DFT results

Within r2SCAN, Zr5Ge2Te2 (space group Cmce) is found to have a unscreened plasma energy of free electrons of 1.51 eV, a least unscreened plasma energy over polarisations of 1.29 eV, a lowest plasmon of 17.86 eV, a sunlight absorbed by an opaque piece of 47 %, a daylight through a 10 nm film of 33 % and a width of hyperbolic range of 0.00 eV.